Computed values

## α-cristobalite SiO2(101) surface with 4.9 single silanol groups per nm², band of the O-H stretch of weakly hydrogen-bonded OH bonded to Si (one mode per cell) at the reacting site after the step O-H* + Ru(EtCp)(dmpd) → O-Ru(dmpd)* + EtCpH (dmpd = 2,4-dimethylpentadienyl), A_cell = 1.6 nm²
r²SCAN+rVV10 results
remark: not checked against measurements; the product may have lower forms
out-of-plane IR intensity per cell: 220 km/mol

## otherwise H-covered Si(001)-2×1, band of the antisymmetric Si-H stretch of SiH3 bonded to Ge (2 modes per cell) at the reacting site after the step SiH3CH3(g) → SiH3* + CH3* (at the two atoms of one dimer (bare Si and bare Ge)), 2.4 nm² cell
PBEsol results
remark: not checked against measurements; the product may have lower forms
out-of-plane IR intensity per cell: 3.9 km/mol

## HfO2(-111) (monoclinic, hydroxylated, terminal OH 2.3/nm², bridging OH 2.3/nm²), band of the O-H stretch of OH bonded to Hf (one mode per cell) at the reacting site before the step O-H* + SiCl4 → O-SiCl3* + HCl, A_cell = 1.3 nm²
PBEsol results
remark: not checked against measurements
out-of-plane IR intensity per cell: 10 km/mol

## bare molybdenum (110) substrate, band of the antisymmetric C-H stretch of CH3 bonded to C (6 modes per cell) at the reacting site after the step SiH3(NiPr2) → SiH3* + NiPr2*, A_cell = 1.1 nm²
r²SCAN+rVV10 results
remark: not checked against measurements; the product may have lower forms
out-of-plane IR intensity per cell: 17 km/mol